[DFT-r2SCAN] NbRh (P4/mmm): pressure coefficient of the highest-frequency mode = 2.4 cm-1/GPa, mode Grüneisen parameter γ of the highest optical phonon = 2.57, minimum of −∂ln ωi/∂ln V over modes with ωi ≥ 50 cm-1 = 2.57, K = 236 GPa
[r²SCAN + spin-orbit coupling] SnGe3S4 (Pm), holes (remark: The undoped crystal's own electrons and holes change the coefficient by 10 μV/K or more up to 10¹⁸ per cm³ at 900 K, and the second set's often at heavier doping and lower temperature too. Those values hang on the gap, and on giving electrons and holes the same relaxation time. r2SCAN usually makes a gap too narrow. HSE06 gives these bands a gap of 1.45 eV): thermoelectric power at 900 K and a carrier density of 1e+18 cm⁻³ = 689 uV/K, thermoelectric power at 900 K and a carrier density of 1e+19 cm⁻³ = 533 uV/K, thermoelectric power at 900 K and a carrier density of 1e+20 cm⁻³ = 336 uV/K, thermoelectric power at 900 K and a carrier density of 1e+21 cm⁻³ = 148 uV/K
[r²SCAN + spin-orbit coupling] AgRhSe2 (R-3m) (remark: The undoped crystal's own electrons and holes change the coefficient by 10 μV/K or more up to 10¹⁸ per cm³ at 300 K, up to 10²⁰ at 600 K and up to 10²⁰ at 900 K, and the second set's often at heavier doping and lower temperature too. Those values, of which some even have their sign reversed, hang on the gap, and on giving electrons and holes the same relaxation time. r2SCAN usually makes a gap too narrow. HSE06 gives these bands a gap of 0.70 eV): conductivity-to-relaxation-time ratio (undoped, a direction, 300 K) = 0.011 ×10¹⁸ per Ω m s, conductivity-to-relaxation-time ratio (undoped, a direction, 600 K) = 0.63 ×10¹⁸ per Ω m s, conductivity-to-relaxation-time ratio (undoped, a direction, 900 K) = 3.1 ×10¹⁸ per Ω m s, ratio of c-axis electrical conductivity to relaxation time at 300 K without doping = 0.014 ×10¹⁸ per Ω m s, ratio of c-axis electrical conductivity to relaxation time at 600 K without doping = 0.81 ×10¹⁸ per Ω m s, ratio of c-axis electrical conductivity to relaxation time at 900 K without doping = 3.8 ×10¹⁸ per Ω m s
[PBEsol + spin-orbit coupling] famatinite Cu3S4Sb (I-42m): root-mean-square Fermi velocity = 0.32 ×10⁶ m/s, N(EF) for both spins = 0.24 per eV per atom, λ = 0.25, transport EPC parameter = 0.26, phonon energy ħω where cumulative λtr(ω) reaches λtr/2 = 12 meV, median phonon energy weighted by contribution to the resistivity at 77 K = 9.8 meV